Calculated properties

When an O atom (neighbours Ga at 1.86 Å (which has 3 O), In at 2.12 Å (6 O), In at 2.16 Å (6 O), In at 2.37 Å (6 O); 2.91 Å from the defect) at an O vacancy (charge +1; the missing O was bonded to 1 In, 1 Ga and 2 Zn; nearest metals Ga at 1.9 Å, Zn at 2.0 Å, Zn at 2.3 Å, In at 2.5 Å and Zn at 3.0 Å) in amorphous InGaZnO4 (cooled at 3 K/ps) is calculated with LAK on r2SCAN geometries (remark: not checked against measurements; a learned potential made the glass; this form is never the stable one in HSE06), the ¹⁷O isotropic hyperfine coupling constant is -49.0 MHz, the ¹⁷O HFC tensor principal value of least magnitude is -38.5 MHz, the principal value of A(¹⁷O) with the second-largest magnitude is -38.8 MHz and the principal ¹⁷O hyperfine coupling constant of largest magnitude is -69.8 MHz.